First-principles data

Crystal & Space group & Functional & Elastic constant C44 [GPa] & Poisson's ratio (Hill average) & Longitudinal speed of sound in a polycrystal [km/s] & Transverse speed of sound in a polycrystal [km/s] & Elastic Debye temperature [K] \\
\hline
CaPtAu2 & P4/mmm & MACE-MPA-0 (machine-learned potential) & 36.04 & 0.379 & 3.289 & 1.452 & 183.4 \\
ordered CdGe0.5Si0.5Bi2 & I-4, tetragonal & PET-MAD-S 1.6 (machine-learned potential) & 21.71 & 0.318 & 2.998 & 1.550 & 159.0 \\
ordered Hg0.25Zn0.75S0.5Te0.5 & R3m, rhombohedral & PET-OMAD-S+D3(BJ) (machine-learned potential) & 17.73 & 0.349 & 3.720 & 1.793 & 208.4 \\
Ta2Si3C5 & P3m1 & MACE-MPA-0 (machine-learned potential) & 54.37 & 0.318 & 6.307 & 3.257 & 473.2 \\